DFT results

1. natrite (Na2CO3): PBEsol+D3(BJ) electron band mass 0.62 mₑ
2. CrCoO3 [R3c]: vdW-DF-cx (remark: not the ground state; doubtful: the gap is so narrow that the bands may be inverted) electron band mass 3.64 mₑ
3. ordered Cd0.5Zn0.5Te [P3m1], (0001) in-plane biaxial strain of -0.8%: PBE+D3(BJ) electron band mass 0.08 mₑ
4. GaB2AsSb2 [Imm2]: TPSS electron band mass 0.29 mₑ
5. ZrSi3O8 [P-4m2]: rSCAN electron band mass 0.73 mₑ
6. InScO3 [R-3c]: r2SCAN electron band mass 0.37 mₑ
7. HfSi2O6 [C222]: BLYP electron band mass 0.57 mₑ
8. ordered BaZr0.5Ti0.5O3 [P4/mmm], under biaxial strain of +3% in the (110) plane, other dimensions fixed: PBE electron band mass 0.71 mₑ
9. YAl4N5 [Immm]: AM05 electron band mass 0.44 mₑ
10. MgV2O6 [C2/m]: LAK electron band mass 2.92 mₑ
11. HfGeSi2O8 [I-4m2]: PBE electron band mass 0.36 mₑ
12. ordered NaTa0.5Nb0.5O3 [R3], -0.5% [0001] uniaxial strain: PBE electron band mass 0.71 mₑ